Simulation summary

formula, symmetry, functional, spin-splitting energy ΔE (VB) [meV], linear-in-k valence-band spin-splitting parameter [eV Å], magnitude of the conduction-band spin splitting [meV], coefficient α of the linear-in-k spin splitting in the conduction band [eV Å]
C7H5ClO2Ru, P21/c, r2SCAN with spin–orbit coupling, 0.00, 0.00, 0.00, 0.00